Simulation summary

Crystal & Space group & Theory & Result \\
\hline
Mg7PbSe6Te2 & Amm2 & PBE+D3(BJ) & hole mass (harmonic mean over directions) 2.303 m_e \\
In$_3$AlGa$_2$P$_6$ & P31m, trigonal & PET-OMat-S (machine-learned potential) & lowest optical phonon at the zone centre (negative if imaginary) 64.18 cm⁻¹ \\
Mo$_6$AgPt & Pm$\bar{3}$, cubic & DFT (PBEsol) & density of states within about 0.2 eV of the Fermi level 0.797 states/eV per atom \\
Cs$_2$HgBiF$_6$ & Fm$\bar{3}$m, cubic & DFT (PBEsol) & density of states at the Fermi level 0.350 states/eV per atom \\